Computed values

Within harmonic transition-state theory on RPBE//rev-vdW-DF2, the reaction CH3C(C)CHC(CH)CH3* → CH3C(CH)CHC(C)CH2* + H* on Ru(10-15) is found to have a log10(kf/s⁻¹) at 200 °C of 12.2, a log10(kf/s⁻¹) at 300 °C of 12.3, a log10(kf/s⁻¹) at 400 °C of 12.4 and a log10(k_rev/s⁻¹) at 300 °C, per site at unit coverages of 6.8.
Within rev-vdW-DF2//r2SCAN+rVV10, AlCl₃/GaN(101̄0)-(OH,H) with one OH on every top Ga and one H on every top N (molecular adsorption, coverage 1.01 nm⁻²) (remark: not checked against measurements; counts from the monomer, though the vapour can be largely dimers; at best metastable, as a reacted form is lower in r2SCAN+rVV10) is found to have an E_ads (negative for stable adsorption) of -2.14 eV.
Within ωB97M-V/C-PCM//B3LYP-D4, HF + SiH(OH)(SiH₃)₂ → SiF(OH)(SiH₃)₂ + H₂ (in water) (1 mol dm⁻³ in pure water, undissociated forms, no explicit solvent) (remark: checked against only a few measurements) is found to have a ΔG of reaction (25 °C) of -111.8 kJ mol⁻¹.
Within GGA-PBEsol, ZnInGaO4 (R3m) (ordered model, (1 Ga + 3 In)-coordinated O site) is found to have a d(O–Ga) to the closest Ga atom of 1.96 Å, a k_stretch(O–Ga) for the nearest Ga of 5.1 eV/Å², a nearest-neighbor O–In distance (3 In atoms) of 2.20 Å and an O–In bond-stretching force constant (3 nearest In neighbours) of 4.0 eV/Å².
Within transition-state theory on r2SCAN+rVV10, the reaction O-H* + O-HfCl3* → (O)2HfCl2* + HCl (later ligand exchange; following O-H* + HfCl4 → O-HfCl3* + HCl; the grafted Hf is bonded to two O and one OH of the surface) on hydroxylated monoclinic ZrO2(-111), with 4.5 bridging OH per nm² (1.33 nm² cell) (remark: this method missed its lab check on barriers; the products lie above the transition state; the saddle may be that of another motion) is found to have a decadic logarithm of the kinetic constant for passing over the barrier, k in s⁻¹, at 100 °C of -7.2, a decadic logarithm of the kinetic constant for passing over the barrier, k in s⁻¹, at 200 °C of -2.8, a decadic logarithm of the kinetic constant for passing over the barrier, k in s⁻¹, at 300 °C of 0.1 and a decadic logarithm of the kinetic constant for passing over the barrier, k in s⁻¹, at 400 °C of 2.1.
Within harmonic transition-state theory on rev-vdW-DF2, the elementary step H₂O* → OH* + H* at the Ni/Si-terminated (111) surface of NiSi (remark: this method missed its lab check on barriers) is found to have a log10(kf/s⁻¹) at 200 °C of 10.8, a log10(kf/s⁻¹) at 300 °C of 11.0, a log10(kf/s⁻¹) at 400 °C of 11.2, a log10(k_rev/s⁻¹) at 300 °C, per site at unit coverages of -2.0 and a log10 γ at 300 °C, γ = reaction probability per gas-surface collision of -0.2.
Within binary-encounter-Bethe (BEB) theory on Hartree-Fock orbitals with an ωB97M-V threshold, gaseous PhCOOH (name: benzoic acid) is found to have a maximum total EI cross section of 16.1 Å².
Within rev-vdW-DF2, an adsorbed layer of CH₃C on Al-terminated RuAl(100) (in-plane cell area 1.07 nm²) is found to have a φ (coverage 4.7 nm⁻²) of 3.47 eV, a mean Bader charge per adsorbate at 4.7 per nm² of -1.74 e, a φ (coverage 5.6 nm⁻²) of 3.43 eV, a mean Bader charge per adsorbate at 5.6 per nm² of -1.72 e, a φ (coverage 6.5 nm⁻²) of 3.73 eV and a mean Bader charge per adsorbate at 6.5 per nm² of -1.71 e.
Within r2SCAN+rVV10, initially bare TiN(100) with 2.8 N per nm² removed and 3 F put in place of each (surface area of 0.71 nm² per cell) (remark: a rebuilt layer, which a real surface needn't reach; from a provisional projection) is found to have a baseline mean ICOHP per surviving Ti–N back bond, prior to modification, surface Ti that goes on to bond 1 added F of -3.35 eV and an ICOHP_avg,after of retained Ti–N back bonds for surface Ti coordinated by 1 added F of -3.61 eV.
Within transition-state theory on ωB97M-V//r2SCAN+rVV10, tricarbonyl(trimethylenemethane)ruthenium adsorbed on a-SiO₂ (F coverage: 4.1 nm⁻²) (A = 1.45 nm² per cell) (remark: not checked against measurements; one patch of a glass that a learned potential made; the slab has a lower form) is found to have an Ea(molecular desorption, 250 °C) in the Arrhenius rate law of 0.62 eV, a base-10 logarithm of the rate constant for desorption of the intact molecule in s⁻¹ at 150 °C of 9.8, a base-10 logarithm of the rate constant for desorption of the intact molecule in s⁻¹ at 250 °C of 11.3, a base-10 logarithm of the rate constant for desorption of the intact molecule in s⁻¹ at 350 °C of 12.2 and a base-10 logarithm of the rate constant for desorption of the intact molecule in s⁻¹ at 450 °C of 12.9.
Within rev-vdW-DF2, the sublimation 1/2 Zr2(C6H18N4Si)2(NMe2)4(s) → ZrC10H30N6Si(g) (C6H18N4Si has SMILES CN(C)[Si]([N-2])(N(C)C)N(C)C) (C2/c molecular crystal with 2 formula units in the primitive unit cell) (remark: this method missed its lab check on differences between like compounds; probably too high, as the crystal has no thermal expansion or disorder) is found to have an entropy change on sublimation at 298 K and 1 bar of 272 J/(mol K).
Within scalar-relativistic Hartree-Fock, an isolated Mn⁰–Cd⁰ atom pair (most stable electronic state found, E = 0 for the dissociated atoms) (remark: not checked against measurements) is found to have an interatomic potential at 1.3 Å of 48.32 eV, an interatomic potential at 1.4 Å of 32.92 eV, an interatomic potential at 1.5 Å of 22.75 eV, an interatomic potential at 1.6 Å of 15.99 eV, an interatomic potential at 1.8 Å of 8.250 eV and an interatomic potential at 2 Å of 4.476 eV.
Within r2SCAN + a Boltzmann size-effect model, Ag₅Ba (P6/mmm) ((101̄0) surface orientation, in-plane transport direction orthogonal to [0001], no grain boundaries, purely diffuse surface scattering) (remark: not checked against measurements; its bulk resistivity comes from a calculation that missed its lab check) is found to have a resistivity at 295 K for a film thickness of 5 nm of 51.4 μΩ-cm, a resistivity at 295 K for a film thickness of 10 nm of 45.3 μΩ-cm and a resistivity at 295 K for a film thickness of 20 nm of 41.6 μΩ-cm.
gaseous Cu(N2)⁺ (cation of: (dinitrogen)copper) was studied in ωB97M-V//ωB97X-D3(BJ), where its spin multiplicity of the ground state equals 1.
Within PBEsol (partly with r2SCAN force constants) + T-matrix and Boltzmann transport, the Nᵢ defect in silicon (charge state q = 0, spin S = 1/2, defect density 1×10²⁰ cm⁻³, relaxation time approximation at 300 K) (remark: the same calculation in r2SCAN missed its lab check; leaves out scattering by the defect's spin or reorientation; from a small supercell, whose images affect the defect strongly) is found to have a phonon frequency at 50% cumulative lattice thermal conductivity of 1.4 THz and a phonon mean free path (MFP) at which cumulative κ reaches 50% of the total of 2000 nm.
Within r²SCAN, a Zn atom (bonded to 4 O; 3.54 Å from the defect) at an O vacancy (charge 0; the missing O was bonded to 4 In; nearest metals In at 1.7 Å, In at 1.8 Å, In at 2.5 Å, Zn at 2.9 Å and In at 2.9 Å) in a-InZnO (In:Zn = 1:2) (remark: not checked against measurements; a learned potential made the glass; includes a lasting rearrangement of the glass; with the core hole its sign may differ) is found to have a Zn 1s BE shift (initial state only) vs. mean Zn BE of the defect-free film of -0.17 eV and a ΔEB(Zn 1s, initial state) with respect to the same site in the defect-free cell of -0.04 eV.
Within rev-vdW-DF2, cobalt(II) fluoride (P4₂/mnm) (remark: open d shells are described poorly without a U) is found to have a maximum phonon frequency without non-analytical term correction (NAC) of 481 1/cm, a ZPE of 0.047 eV per atom and a vibrational entropy S_vib(298 K), per mol f.u. of 74.3 J/(mol K).
The Sb_N defect in β-silicon nitride (N site type: 3 × Si at mean 1.74 Å, spin polarization 0 μB at q = -2 and 1 μB at q = -3) was studied in DD-r2SCAN (remark: it has rearranged away from the named sites; one charge is never the lowest (negative U)), where its (-2/-3) triple acceptor level above the valence band equals 5.94 eV and its (-2/-3) triple acceptor level below the conduction band equals 1.01 eV.
Within r2SCAN+rVV10, the reaction Cu* + 2 HCl(g) + 2 N2H4(g) → CuCl2(N2H4)2(g) + H2(g) at the added Cu atom (originally bonded to 3 Cu) on Cu(111) with an adatom (surface area of 1.37 nm² per cell) (remark: not checked against measurements) is found to have an energy of the overall reaction per atom removed of -2.17 eV.
the reaction H2O* + Cl* → HCl* + OH* on Al-terminated Al3Ta(110) was studied in harmonic transition-state theory on optB88-vdW//rev-vdW-DF2 (remark: the same calculation in rev-vdW-DF2 missed its lab check on barriers; a lower minimum lies just before the saddle), where its log10 k_fwd (s⁻¹ per site, unit coverages) at 200 °C equals 8.4, its log10 k_fwd (s⁻¹ per site, unit coverages) at 300 °C equals 9.0 and its log10 k_fwd (s⁻¹ per site, unit coverages) at 400 °C equals 9.4.
The Cr_Si defect in zincblende Ge₀.₅Si₀.₅ (ordered configuration, charge state 0, spin S = 2/2) was studied in r2SCAN + T-matrix (remark: not checked against measurements; leaves out scattering by the defect's spin or reorientation; the real, disordered material conducts heat much less well), where its frequency of resonant phonon scattering equals 2.3 THz.
Within r²SCAN, the Mg_C defect in cubic diamond (carbon) (defect charge +1, spin magnetic moment 3 μB) is found to have a nearest-neighbor Mg–C distance (4 C atoms) of 1.87 Å and a Mg–C bond-stretching force constant (4 nearest C neighbours) of 20.5 eV/Å².
A surface Al atom (bonded to 3 N, and to Cl of the adsorbate; level with the adsorbate-free surface's top heavy atom; Al-N 1.84 to 1.92 Å, Al-adsorbate Cl 2.28 Å; one of 2 alike) beside intact adsorbed ZrCl4 on clean AlN(101̄0) (adsorbed at a surface density of 1.08 × 10¹⁴ per cm²) was studied in HSE06 ΔSCF on r2SCAN+rVV10 geometries (remark: its lab check passed, but had no case like this; its calibration, in a metal, may not carry over), where its Al 2p3/2 XPS binding energy referred to the vacuum level of the surface before adsorption and calibrated to a single measured peak equals 78.69 eV.
Within PBEsol on HSE06 geometries, the model's 7 O atoms bonded to two Hf and one Zn in the amorphous HfO2 in a stack of a-HfO₂-coated a-InGa₃Zn₂O₈ (remark: atoms' shifts narrowly missed their lab check; one small model of the interface; includes this model's interface dipole) is found to have a mean initial-state ΔBE(O 1s) relative to the a-InGa₃Zn₂O₈ interior average of -0.63 eV, a min. initial-state O 1s CLS (vs. a-InGa₃Zn₂O₈ interior average) of -0.84 eV and a max initial-state ΔEB(O 1s) relative to the average EB inside the amorphous InGa₃Zn₂O₈ of -0.31 eV.